## CsK$_{2}$InF$_{4}$ (space group Cm)
HSE06 results
mixing enthalpy with respect to R3m Cs$_{3}$InF$_{4}$ and R3m K$_{3}$InF$_{4}$: 26.27 meV per atom